crystal	case	theory	remark	result
freestanding (011)-oriented monoclinic HfO₂ (P21/c) thin film with a thickness of 4 cation layers	bare surfaces	one-shot HSE06 on r2SCAN+rVV10 orbitals and geometries	not checked against measurements	surface energy σ (mean of both faces) 1.54 J m⁻²; energy above the bulk monoclinic (P21/c) polymorph 896.4 meV per cation
freestanding (010)-oriented monoclinic ZrO₂ (P21/c) thin film with a thickness of 6 cation layers	p(1×2) cell, clean slab	r2SCAN+rVV10	not checked against measurements	surface energy σ (mean of both faces) 1.60 J m⁻²; energy above the bulk monoclinic (P21/c) polymorph 446.5 meV per cation; magnitude of the vacuum-level step across the film 0.00 eV